Simulation summary

1. 3C-SiC (F-43m) with V on 1.56% of the Si sites (7.6×10²⁰ cm⁻³), periodic array of neutral dopants, at the undoped r2SCAN lattice, site symmetry -42m: r2SCAN (remark: not checked against measurements; another form is close in energy, and other methods may prefer it) mean radius R1 of the first coordination shell of V 1.965 Å, V displacement from the substitutional site 0.00 Å, total spin moment per impurity 1 Bohr magnetons, avg. NN bond length of the replaced host atom (undoped) 1.887 Å, average relative change in lattice parameter for an unconstrained cell 0.099 %, lattice strain Δa/a0 normalised by the number of dopant atoms per unit volume 1.31 Å^3